Relaxed structures from a DFT study of Pd at the coincidence interface of Rh(111) with Ti-terminated TiN(111)

They can include metastable forms and reference structures, such as a clean host or a free molecule. Learned potentials proposed many of the starting structures, and made any amorphous part.

A slab (N39PdRh96Ti52, net moment 10.4 μB), relaxed in r2SCAN with the first 42 atoms held:
188
Lattice="10.7495 0 0 -5.3747 9.3093 0 0 0 33.36" pbc="T T F"
N -0.822 3.368 12.535
N 2.042 4.051 12.544
N -2.903 5.515 12.544
N -0.008 6.21 12.513
N 2.861 6.926 12.535
N -2.062 8.337 12.535
N 0.837 9.066 12.544
N 9.095 0.505 12.559
N 1.25 1.18 12.559
N 4.157 1.887 12.59
N 7.029 2.67 12.59
N 4.915 4.766 12.59
N 5.756 7.637 12.559
Ti 10.742 0.004 13.714
Ti 2.906 0.68 13.732
Ti 5.868 1.401 13.734
Ti 8.7 2.19 13.732
Ti 0.792 2.842 13.739
Ti 3.639 3.526 13.734
Ti 6.594 4.394 13.734
Ti -1.244 5.057 13.727
Ti 1.609 5.716 13.727
Ti 4.495 6.453 13.732
Ti -3.324 7.202 13.739
Ti -0.388 7.858 13.727
Ti 2.509 8.586 13.739
Rh -0.04 1.537 15.825
Rh -0.008 6.21 15.833
Rh 4.056 8.519 15.825
Rh -4.039 8.576 15.825
Rh 8.003 1.464 15.874
Rh 2.625 1.646 15.874
Rh -1.332 3.81 15.857
Rh 1.386 3.95 15.861
Rh -2.662 6.133 15.861
Rh 5.472 6.212 15.874
Rh 2.733 6.264 15.857
Rh 1.253 8.548 15.861
Rh -1.425 8.557 15.857
Rh 5.28 1.582 15.988
Rh 6.731 3.795 15.988
Rh 4.089 3.945 15.988
Pd -0.007 6.21 4.596
Ti 10.741 0.005 6.497
Ti 2.886 0.719 6.506
Ti 5.778 1.434 6.511
Ti 8.675 2.154 6.506
Ti 0.818 2.868 6.497
Ti 3.711 3.589 6.511
Ti 6.61 4.301 6.511
Ti -1.242 5.022 6.494
Ti 1.639 5.737 6.494
Ti 4.538 6.45 6.506
Ti -3.317 7.167 6.497
Ti -0.421 7.874 6.494
Ti 2.473 8.599 6.498
N 4.537 0.255 7.637
N 7.435 0.962 7.632
N -0.419 1.675 7.629
N 2.475 2.39 7.632
N 5.367 3.108 7.635
N 8.252 3.815 7.637
N 0.407 4.537 7.627
N 3.312 5.253 7.637
N 6.191 5.972 7.632
N -1.665 6.688 7.627
N 1.234 7.407 7.627
N 4.126 8.123 7.629
N -3.73 8.835 7.629
Ti 9.088 0.483 8.839
Ti 1.234 1.198 8.839
Ti -0.841 3.345 8.845
Ti 2.064 4.059 8.845
Ti -2.906 5.493 8.845
Ti -0.008 6.211 8.837
Ti 2.891 6.922 8.845
Ti 5.78 7.642 8.839
Ti -2.072 8.366 8.845
Ti 0.82 9.08 8.845
Ti 4.13 1.914 8.85
Ti 7.02 2.633 8.85
Ti 4.952 4.777 8.85
N 10.742 0.005 10.095
N 2.888 0.718 10.098
N 5.781 1.441 10.108
N 8.676 2.156 10.098
N 0.825 2.866 10.091
N 3.716 3.582 10.107
N 6.603 4.3 10.107
N -1.25 5.016 10.09
N 1.648 5.733 10.09
N 4.536 6.449 10.098
N -3.32 7.162 10.091
N -0.422 7.884 10.09
N 2.472 8.604 10.091
Ti -0.411 1.681 11.342
Ti 0.412 4.54 11.349
Ti -1.665 6.682 11.35
Ti 1.228 7.41 11.35
Ti 4.116 8.126 11.342
Ti -3.729 8.824 11.341
Ti 4.551 0.237 11.361
Ti 7.446 0.97 11.358
Ti 2.476 2.375 11.358
Ti 5.367 3.108 11.386
Ti 8.261 3.836 11.361
Ti 3.289 5.249 11.361
Ti 6.178 5.978 11.358
Rh 1.329 0.796 18.114
Rh 6.672 0.759 18.148
Rh 9.39 0.765 18.114
Rh 0.009 3.123 18.119
Rh 2.682 3.154 18.148
Rh -1.328 5.418 18.137
Rh 6.751 5.411 18.149
Rh 1.34 5.463 18.137
Rh -2.689 7.741 18.119
Rh -0.032 7.752 18.137
Rh 2.659 7.769 18.119
Rh 5.386 7.762 18.114
Rh 3.984 0.775 18.155
Rh 5.368 3.108 18.191
Rh 8.081 3.075 18.154
Rh 4.04 5.474 18.155
Rh 2.666 0 20.321
Rh 5.35 0.003 20.332
Rh 8.053 0.007 20.318
Rh 10.743 0.005 20.309
Rh -1.338 2.321 20.32
Rh 1.341 2.333 20.318
Rh 4.016 2.336 20.34
Rh 6.713 2.323 20.34
Rh 8.067 4.644 20.332
Rh 0.004 4.656 20.323
Rh 2.689 4.676 20.331
Rh 5.376 4.664 20.34
Rh -1.357 6.979 20.323
Rh 1.335 6.997 20.323
Rh 4.029 7.002 20.32
Rh 6.712 6.983 20.319
Rh -0.002 1.554 22.526
Rh 2.679 1.553 22.529
Rh 5.369 1.554 22.532
Rh 8.063 1.553 22.529
Rh -1.343 3.881 22.524
Rh 1.34 3.884 22.523
Rh 4.026 3.886 22.532
Rh 6.717 3.883 22.532
Rh -2.691 6.21 22.524
Rh -0.004 6.211 22.52
Rh 2.683 6.216 22.524
Rh 5.371 6.216 22.529
Rh -4.038 8.537 22.526
Rh -1.352 8.536 22.525
Rh 1.339 8.538 22.523
Rh 4.028 8.541 22.526
Rh 1.337 0.779 24.71
Rh 4.023 0.78 24.706
Rh 6.712 0.78 24.705
Rh 9.401 0.78 24.71
Rh -0.004 3.107 24.706
Rh 2.681 3.108 24.706
Rh 5.369 3.108 24.707
Rh 8.058 3.107 24.706
Rh -1.349 5.434 24.704
Rh 1.338 5.437 24.703
Rh 4.025 5.437 24.706
Rh 6.713 5.436 24.706
Rh -2.695 7.761 24.706
Rh -0.008 7.762 24.704
Rh 2.681 7.765 24.706
Rh 5.368 7.764 24.71
Rh -0.002 0.005 26.864
Rh 2.686 0.003 26.862
Rh 5.372 0.004 26.859
Rh 8.059 0.006 26.862
Rh -1.344 2.333 26.862
Rh 1.344 2.332 26.862
Rh 4.03 2.331 26.861
Rh 6.717 2.333 26.861
Rh -2.689 4.659 26.859
Rh 0 4.66 26.858
Rh 2.685 4.66 26.859
Rh 5.372 4.659 26.861
Rh -1.346 6.985 26.858
Rh 1.341 6.987 26.858
Rh 4.028 6.987 26.862
Rh 6.715 6.985 26.862

A slab (N39PdRh96Ti52, net moment 10.6 μB), relaxed in r2SCAN with the first 42 atoms held:
188
Lattice="10.7495 0 0 -5.3747 9.3093 0 0 0 33.36" pbc="T T F"
N -0.822 3.368 12.535
N 2.042 4.051 12.544
N -2.903 5.515 12.544
N -0.008 6.21 12.513
N 2.861 6.926 12.535
N -2.062 8.337 12.535
N 0.837 9.066 12.544
N 9.095 0.505 12.559
N 1.25 1.18 12.559
N 4.157 1.887 12.59
N 7.029 2.67 12.59
N 4.915 4.766 12.59
N 5.756 7.637 12.559
Ti 10.742 0.004 13.714
Ti 2.906 0.68 13.732
Ti 5.868 1.401 13.734
Ti 8.7 2.19 13.732
Ti 0.792 2.842 13.739
Ti 3.639 3.526 13.734
Ti 6.594 4.394 13.734
Ti -1.244 5.057 13.727
Ti 1.609 5.716 13.727
Ti 4.495 6.453 13.732
Ti -3.324 7.202 13.739
Ti -0.388 7.858 13.727
Ti 2.509 8.586 13.739
Rh -0.04 1.537 15.825
Rh -0.008 6.21 15.833
Rh 4.056 8.519 15.825
Rh -4.039 8.576 15.825
Rh 8.003 1.464 15.874
Rh 2.625 1.646 15.874
Rh -1.332 3.81 15.857
Rh 1.386 3.95 15.861
Rh -2.662 6.133 15.861
Rh 5.472 6.212 15.874
Rh 2.733 6.264 15.857
Rh 1.253 8.548 15.861
Rh -1.425 8.557 15.857
Rh 5.28 1.582 15.988
Rh 6.731 3.795 15.988
Rh 4.089 3.945 15.988
Pd 7.427 0.963 4.599
Ti 10.741 0.005 6.49
Ti 2.891 0.725 6.505
Ti 5.794 1.435 6.505
Ti 8.662 2.141 6.501
Ti 0.818 2.868 6.504
Ti 3.713 3.584 6.51
Ti 6.606 4.3 6.497
Ti -1.249 5.01 6.504
Ti 1.647 5.734 6.505
Ti 4.535 6.452 6.504
Ti -3.318 7.165 6.498
Ti -0.422 7.883 6.493
Ti 2.468 8.614 6.5
N 4.537 0.239 7.631
N -0.414 1.674 7.628
N 2.475 2.391 7.634
N 5.366 3.114 7.635
N 8.257 3.829 7.631
N 0.407 4.538 7.63
N 3.299 5.255 7.634
N 6.191 5.969 7.625
N -1.662 6.689 7.621
N 1.228 7.402 7.628
N 4.131 8.121 7.628
N -3.731 8.836 7.621
N 7.434 0.963 7.683
Ti 1.236 1.195 8.837
Ti -0.839 3.344 8.842
Ti 2.059 4.058 8.842
Ti 4.952 4.779 8.847
Ti -2.906 5.498 8.837
Ti -0.01 6.21 8.834
Ti 2.885 6.928 8.842
Ti 5.78 7.643 8.836
Ti -2.073 8.359 8.837
Ti 9.102 0.481 8.85
Ti 4.134 1.913 8.851
Ti 7.016 2.648 8.86
Ti 0.813 9.067 8.851
N 10.745 0.003 10.096
N 2.891 0.715 10.097
N 5.781 1.441 10.108
N 8.678 2.159 10.1
N 0.825 2.865 10.092
N 3.716 3.582 10.105
N 6.602 4.306 10.107
N -1.25 5.016 10.088
N 1.646 5.733 10.088
N 4.534 6.45 10.097
N -3.321 7.162 10.092
N -0.425 7.88 10.089
N 2.472 8.603 10.095
Ti -0.411 1.681 11.344
Ti -1.665 6.682 11.35
Ti 4.116 8.125 11.344
Ti -3.73 8.825 11.34
Ti 4.55 0.238 11.361
Ti 7.446 0.971 11.358
Ti 2.477 2.375 11.359
Ti 5.366 3.107 11.388
Ti 8.262 3.836 11.361
Ti 0.413 4.54 11.351
Ti 3.289 5.249 11.36
Ti 6.178 5.976 11.357
Ti 1.229 7.41 11.352
Rh 1.329 0.796 18.114
Rh 6.672 0.759 18.148
Rh 9.39 0.765 18.114
Rh 0.009 3.123 18.119
Rh 2.682 3.153 18.148
Rh -1.328 5.418 18.137
Rh 6.751 5.411 18.148
Rh 1.34 5.463 18.137
Rh -2.689 7.741 18.119
Rh -0.032 7.752 18.137
Rh 2.659 7.769 18.119
Rh 5.386 7.762 18.114
Rh 3.984 0.775 18.155
Rh 5.368 3.108 18.191
Rh 8.081 3.075 18.154
Rh 4.04 5.474 18.155
Rh 2.666 0 20.32
Rh 5.35 0.003 20.332
Rh 8.053 0.007 20.318
Rh 10.743 0.005 20.309
Rh -1.338 2.321 20.32
Rh 1.341 2.333 20.318
Rh 4.016 2.336 20.34
Rh 6.713 2.323 20.34
Rh 8.067 4.644 20.332
Rh 0.004 4.656 20.323
Rh 2.689 4.676 20.331
Rh 5.376 4.665 20.34
Rh -1.357 6.979 20.323
Rh 1.335 6.997 20.323
Rh 4.029 7.002 20.32
Rh 6.712 6.983 20.318
Rh -0.002 1.554 22.526
Rh 2.679 1.553 22.529
Rh 5.369 1.554 22.532
Rh 8.063 1.553 22.529
Rh -1.343 3.881 22.524
Rh 1.34 3.884 22.523
Rh 4.026 3.886 22.532
Rh 6.717 3.883 22.532
Rh -2.691 6.21 22.523
Rh -0.004 6.211 22.52
Rh 2.683 6.216 22.524
Rh 5.371 6.216 22.529
Rh -4.038 8.537 22.526
Rh -1.352 8.536 22.524
Rh 1.339 8.538 22.523
Rh 4.028 8.541 22.526
Rh 1.337 0.779 24.71
Rh 4.023 0.78 24.706
Rh 6.712 0.78 24.705
Rh 9.401 0.78 24.71
Rh -0.004 3.107 24.705
Rh 2.68 3.108 24.705
Rh 5.369 3.108 24.707
Rh 8.058 3.107 24.706
Rh -1.349 5.434 24.703
Rh 1.338 5.437 24.703
Rh 4.025 5.437 24.706
Rh 6.712 5.436 24.705
Rh -2.695 7.761 24.706
Rh -0.008 7.762 24.703
Rh 2.68 7.765 24.706
Rh 5.368 7.764 24.71
Rh -0.002 0.005 26.864
Rh 2.686 0.003 26.862
Rh 5.372 0.004 26.859
Rh 8.059 0.006 26.862
Rh -1.344 2.333 26.861
Rh 1.344 2.332 26.862
Rh 4.03 2.331 26.861
Rh 6.717 2.332 26.861
Rh -2.689 4.659 26.859
Rh -0.001 4.66 26.858
Rh 2.685 4.66 26.859
Rh 5.372 4.659 26.861
Rh -1.346 6.985 26.858
Rh 1.341 6.987 26.858
Rh 4.028 6.987 26.862
Rh 6.715 6.985 26.862

A slab (N39PdRh95Ti52, net moment 10.8 μB), relaxed in r2SCAN with the first 42 atoms held:
187
Lattice="10.7495 0 0 -5.3747 9.3093 0 0 0 33.36" pbc="T T F"
N -0.822 3.368 12.535
N 2.042 4.051 12.544
N -2.903 5.515 12.544
N -0.008 6.21 12.513
N 2.861 6.926 12.535
N -2.062 8.337 12.535
N 0.837 9.066 12.544
N 9.095 0.505 12.559
N 1.25 1.18 12.559
N 4.157 1.887 12.59
N 7.029 2.67 12.59
N 4.915 4.766 12.59
N 5.756 7.637 12.559
Ti 10.742 0.004 13.714
Ti 2.906 0.68 13.732
Ti 5.868 1.401 13.734
Ti 8.7 2.19 13.732
Ti 0.792 2.842 13.739
Ti 3.639 3.526 13.734
Ti 6.594 4.394 13.734
Ti -1.244 5.057 13.727
Ti 1.609 5.716 13.727
Ti 4.495 6.453 13.732
Ti -3.324 7.202 13.739
Ti -0.388 7.858 13.727
Ti 2.509 8.586 13.739
Rh -0.04 1.537 15.825
Rh -0.008 6.21 15.833
Rh 4.056 8.519 15.825
Rh -4.039 8.576 15.825
Rh 8.003 1.464 15.874
Rh 2.625 1.646 15.874
Rh -1.332 3.81 15.857
Rh 1.386 3.95 15.861
Rh -2.662 6.133 15.861
Rh 5.472 6.212 15.874
Rh 2.733 6.264 15.857
Rh 1.253 8.548 15.861
Rh -1.425 8.557 15.857
Rh 5.28 1.582 15.988
Rh 6.731 3.795 15.988
Rh 4.089 3.945 15.988
Ti 10.741 0.005 6.5
Ti 2.886 0.721 6.504
Ti 5.779 1.438 6.508
Ti 8.673 2.152 6.504
Ti 0.819 2.868 6.503
Ti 3.713 3.585 6.508
Ti 6.606 4.3 6.508
Ti -1.249 5.016 6.503
Ti 1.647 5.734 6.503
Ti 4.54 6.449 6.504
Ti -3.317 7.165 6.503
Ti -0.423 7.883 6.503
Ti 2.472 8.599 6.503
N 4.541 0.244 7.633
N 7.434 0.962 7.633
N -0.42 1.676 7.63
N 2.475 2.39 7.633
N 5.367 3.107 7.636
N 8.26 3.824 7.633
N 0.407 4.538 7.629
N 3.3 5.255 7.633
N 6.191 5.971 7.633
N -1.664 6.688 7.629
N 1.233 7.406 7.629
N 4.125 8.121 7.63
N -3.729 8.835 7.63
Ti 9.088 0.485 8.841
Ti 1.235 1.196 8.841
Ti -0.837 3.348 8.842
Ti 2.059 4.058 8.843
Ti -2.905 5.497 8.843
Ti -0.008 6.211 8.838
Ti 2.886 6.925 8.843
Ti 5.778 7.642 8.841
Ti -2.073 8.36 8.842
Ti 0.823 9.077 8.843
Ti 4.13 1.913 8.851
Ti 7.02 2.633 8.851
Ti 4.951 4.776 8.851
N 10.742 0.004 10.096
N 2.889 0.716 10.098
N 5.783 1.44 10.106
N 8.677 2.158 10.098
N 0.825 2.866 10.093
N 3.715 3.581 10.106
N 6.603 4.301 10.106
N -1.249 5.017 10.088
N 1.646 5.733 10.088
N 4.534 6.449 10.098
N -3.321 7.162 10.093
N -0.421 7.882 10.088
N 2.472 8.604 10.093
Ti -0.411 1.68 11.343
Ti 4.117 8.126 11.343
Ti -3.729 8.825 11.343
Ti 4.551 0.238 11.36
Ti 7.446 0.971 11.359
Ti 2.477 2.375 11.359
Ti 5.367 3.107 11.387
Ti 8.26 3.836 11.36
Ti 0.413 4.539 11.351
Ti 3.289 5.249 11.361
Ti 6.177 5.977 11.359
Ti -1.665 6.681 11.351
Ti 1.229 7.411 11.352
Rh 1.329 0.795 18.114
Rh 6.672 0.759 18.147
Rh 9.39 0.765 18.114
Rh 0.01 3.123 18.119
Rh 2.682 3.154 18.148
Rh -1.328 5.418 18.138
Rh 6.751 5.411 18.148
Rh 1.34 5.462 18.141
Rh -2.689 7.741 18.119
Rh -0.032 7.751 18.138
Rh 2.659 7.768 18.119
Rh 5.386 7.762 18.114
Rh 3.983 0.775 18.154
Rh 5.369 3.107 18.19
Rh 8.081 3.075 18.154
Rh 4.039 5.473 18.155
Rh 2.666 0 20.32
Rh 5.35 0.004 20.33
Rh 8.053 0.007 20.317
Rh 10.743 0.005 20.309
Rh -1.339 2.32 20.319
Rh 1.341 2.333 20.317
Rh 4.017 2.335 20.339
Rh 6.713 2.322 20.341
Rh 8.066 4.643 20.33
Rh 0.002 4.655 20.328
Rh 2.691 4.674 20.336
Rh 5.377 4.664 20.339
Rh -1.358 6.979 20.322
Rh 1.334 6.999 20.328
Rh 4.028 7.002 20.32
Rh 6.712 6.982 20.318
Rh -0.002 1.553 22.524
Rh 2.679 1.552 22.528
Rh 5.37 1.554 22.532
Rh 8.062 1.553 22.529
Rh -1.344 3.881 22.524
Rh 1.34 3.882 22.525
Rh 4.026 3.886 22.532
Rh 6.717 3.882 22.532
Rh -2.692 6.21 22.522
Rh -0.006 6.212 22.521
Rh 2.684 6.216 22.526
Rh 5.371 6.216 22.528
Rh -4.038 8.537 22.524
Rh -1.352 8.537 22.523
Rh 1.339 8.538 22.523
Rh 4.028 8.541 22.524
Rh 1.337 0.778 24.705
Rh 4.028 0.782 24.707
Rh 6.712 0.783 24.705
Rh 9.396 0.783 24.711
Rh -0.007 3.107 24.703
Rh 2.683 3.108 24.703
Rh 5.371 3.106 24.706
Rh 8.055 3.105 24.705
Rh -1.35 5.431 24.702
Rh 1.338 5.436 24.699
Rh 4.025 5.435 24.703
Rh 6.712 5.43 24.707
Rh -2.696 7.761 24.701
Rh -0.007 7.763 24.701
Rh 2.678 7.767 24.704
Rh 5.368 7.764 24.705
Rh 0.001 0.003 26.863
Rh 2.683 0.001 26.86
Rh -1.316 2.33 26.859
Rh 1.344 2.332 26.859
Rh 4.003 2.33 26.858
Rh -2.677 4.684 26.857
Rh 0.001 4.66 26.856
Rh 2.684 4.66 26.857
Rh 5.36 4.684 26.858
Rh -4.034 6.989 26.86
Rh -1.345 6.985 26.855
Rh 1.34 6.985 26.856
Rh 4.026 6.986 26.859
Rh -0.018 9.29 26.857
Rh 2.701 9.292 26.86
Pd 6.717 2.332 26.995

A slab (N39PdRh95Ti52, net moment 11.9 μB), relaxed in r2SCAN with the first 42 atoms held:
187
Lattice="10.7495 0 0 -5.3747 9.3093 0 0 0 33.36" pbc="T T F"
N -0.822 3.368 12.535
N 2.042 4.051 12.544
N -2.903 5.515 12.544
N -0.008 6.21 12.513
N 2.861 6.926 12.535
N -2.062 8.337 12.535
N 0.837 9.066 12.544
N 9.095 0.505 12.559
N 1.25 1.18 12.559
N 4.157 1.887 12.59
N 7.029 2.67 12.59
N 4.915 4.766 12.59
N 5.756 7.637 12.559
Ti 10.742 0.004 13.714
Ti 2.906 0.68 13.732
Ti 5.868 1.401 13.734
Ti 8.7 2.19 13.732
Ti 0.792 2.842 13.739
Ti 3.639 3.526 13.734
Ti 6.594 4.394 13.734
Ti -1.244 5.057 13.727
Ti 1.609 5.716 13.727
Ti 4.495 6.453 13.732
Ti -3.324 7.202 13.739
Ti -0.388 7.858 13.727
Ti 2.509 8.586 13.739
Rh -0.04 1.537 15.825
Rh -0.008 6.21 15.833
Rh 4.056 8.519 15.825
Rh -4.039 8.576 15.825
Rh 8.003 1.464 15.874
Rh 2.625 1.646 15.874
Rh -1.332 3.81 15.857
Rh 1.386 3.95 15.861
Rh -2.662 6.133 15.861
Rh 5.472 6.212 15.874
Rh 2.733 6.264 15.857
Rh 1.253 8.548 15.861
Rh -1.425 8.557 15.857
Rh 5.28 1.582 15.988
Rh 6.731 3.795 15.988
Rh 4.089 3.945 15.988
Ti 10.741 0.005 6.501
Ti 2.886 0.721 6.504
Ti 5.779 1.438 6.508
Ti 8.673 2.152 6.504
Ti 0.819 2.868 6.503
Ti 3.713 3.585 6.508
Ti 6.606 4.3 6.508
Ti -1.249 5.016 6.503
Ti 1.647 5.734 6.503
Ti 4.54 6.449 6.504
Ti -3.317 7.165 6.503
Ti -0.423 7.883 6.503
Ti 2.472 8.599 6.503
N 4.541 0.244 7.633
N 7.434 0.962 7.633
N -0.42 1.676 7.63
N 2.475 2.39 7.633
N 5.367 3.107 7.637
N 8.26 3.824 7.633
N 0.407 4.538 7.63
N 3.3 5.255 7.633
N 6.191 5.971 7.633
N -1.663 6.688 7.63
N 1.233 7.406 7.63
N 4.125 8.121 7.63
N -3.729 8.835 7.63
Ti 9.088 0.484 8.842
Ti 1.235 1.196 8.842
Ti -0.837 3.348 8.843
Ti 2.059 4.058 8.843
Ti -2.905 5.497 8.843
Ti -0.008 6.211 8.838
Ti 2.886 6.924 8.843
Ti 5.778 7.642 8.842
Ti -2.073 8.36 8.843
Ti 0.823 9.077 8.843
Ti 4.13 1.913 8.851
Ti 7.02 2.633 8.851
Ti 4.952 4.776 8.851
N 10.742 0.004 10.096
N 2.889 0.716 10.098
N 5.783 1.44 10.106
N 8.677 2.158 10.098
N 0.825 2.866 10.093
N 3.715 3.581 10.106
N 6.603 4.301 10.106
N -1.249 5.017 10.089
N 1.646 5.733 10.089
N 4.534 6.449 10.098
N -3.321 7.162 10.093
N -0.421 7.882 10.089
N 2.472 8.604 10.093
Ti -0.411 1.68 11.343
Ti 4.117 8.126 11.343
Ti -3.729 8.825 11.343
Ti 4.551 0.237 11.361
Ti 7.446 0.971 11.36
Ti 2.477 2.375 11.36
Ti 5.367 3.108 11.387
Ti 8.26 3.836 11.36
Ti 0.413 4.539 11.351
Ti 3.289 5.249 11.361
Ti 6.177 5.977 11.36
Ti -1.665 6.681 11.352
Ti 1.229 7.411 11.352
Rh 1.33 0.797 18.113
Rh 6.671 0.76 18.148
Rh 9.39 0.767 18.117
Rh 0.01 3.123 18.118
Rh 2.682 3.154 18.148
Rh -1.328 5.419 18.137
Rh 6.751 5.411 18.148
Rh 1.34 5.463 18.136
Rh -2.689 7.741 18.118
Rh -0.032 7.752 18.136
Rh 2.659 7.769 18.121
Rh 5.387 7.762 18.117
Rh 3.984 0.775 18.155
Rh 5.368 3.108 18.191
Rh 8.081 3.075 18.154
Rh 4.04 5.473 18.154
Rh 2.666 0.002 20.321
Rh 5.349 0.005 20.332
Rh 8.053 0.007 20.315
Rh 10.743 0.005 20.306
Rh -1.338 2.321 20.323
Rh 1.343 2.334 20.318
Rh 4.017 2.336 20.342
Rh 6.712 2.323 20.341
Rh 8.066 4.644 20.33
Rh 0.005 4.656 20.321
Rh 2.69 4.675 20.332
Rh 5.375 4.664 20.341
Rh -1.357 6.98 20.321
Rh 1.334 6.997 20.325
Rh 4.028 7.003 20.317
Rh 6.712 6.983 20.321
Rh 0 1.551 22.525
Rh 2.68 1.554 22.53
Rh 5.368 1.555 22.533
Rh 8.062 1.551 22.528
Rh -1.343 3.864 22.507
Rh 1.336 3.887 22.527
Rh 4.026 3.885 22.533
Rh 6.722 3.886 22.536
Rh -2.706 6.218 22.506
Rh 0.011 6.22 22.503
Rh 2.687 6.216 22.524
Rh 5.368 6.217 22.528
Rh -4.039 8.54 22.525
Rh -1.352 8.531 22.528
Rh 1.341 8.542 22.523
Rh 4.028 8.541 22.524
Rh 1.338 0.781 24.714
Rh 4.023 0.782 24.711
Rh 6.712 0.781 24.71
Rh 9.401 0.777 24.709
Rh 0.006 3.09 24.712
Rh 2.683 3.107 24.711
Rh 5.367 3.108 24.713
Rh 8.049 3.09 24.712
Pd -1.349 5.434 24.686
Rh 1.358 5.437 24.71
Rh 4.025 5.436 24.71
Rh 6.693 5.437 24.711
Rh -2.705 7.779 24.711
Rh 0.003 7.779 24.71
Rh 2.684 7.767 24.705
Rh 5.365 7.766 24.709
Rh 2.685 0.003 26.871
Rh 5.373 0.005 26.868
Rh 8.062 0.006 26.867
Rh 10.745 0.004 26.869
Rh -1.343 2.336 26.861
Rh 1.344 2.331 26.872
Rh 4.03 2.331 26.869
Rh 6.718 2.332 26.87
Rh 0.012 4.653 26.873
Rh 2.686 4.661 26.869
Rh 5.372 4.66 26.87
Rh 8.048 4.652 26.875
Rh -4.032 6.984 26.861
Rh -1.346 7.001 26.872
Rh 1.339 6.987 26.857
Rh 4.028 6.991 26.867
